orthorhombic F3 O3 Re1 Zn1 [Pmn2_1, No. 31]; r2SCAN+rVV10; mass density 5.15 g/cc; decomposition energy ΔEd (compound minus competing phases) 1 meV/atom; cohesive energy of the solid 4.76 eV per atom
monoclinic Bi1 Cu16 Hg8 I1 Si7 Te31 [Cm, No. 8]; DFT (r2SCAN); mass density 6.46 g/cc; decomposition energy ΔEd (compound minus competing phases) 25 meV/atom; cohesive energy of the solid 2.84 eV per atom